| formula | symmetry | method | E_form [eV/atom] |
|---|---|---|---|
| C17H12BrN3O6 | P-1 | r2SCAN+rVV10 | -0.06 |
| MgCoMn3O8 | R-3m | r2SCAN+U | -1.95 |